HSE06-D3(BJ)//r2SCAN+rVV10 with a ωB97M-V cluster correction predicts that the etch step (*O)3Si(SH) + H2O(g) → (*O)2Si(OH)(SH) + *OH (H2O breaking the Si-O back bond) on α-cristobalite SiO2(101) with 4.9 single silanols per nm² (1.63 nm² cell) (remark: not checked against measurements) has an E_ads of the reactant (negative if bound) of -0.72 eV.